{"formula": "AlMe2Cl adsorbed on GaN(10-10), with one OH on each top Ga and one H on each top N", "case": "coverage 1.01 per nm², intact", "xc": "ωB97M-V//r2SCAN+rVV10", "remark": "not checked against measurements", "adsorption energy referenced to ½ [Me2AlCl]2 [eV]": -1.24}